{"formula": "Cs₂MgMnBr₆", "sg": "R-3m", "xc": "r2SCAN+U+rVV10", "average QTAIM charge of Cs [e]": 0.86, "average QTAIM charge of Mg [e]": 1.72, "average QTAIM charge of Mn [e]": 1.36, "average QTAIM charge of Br [e]": -0.80}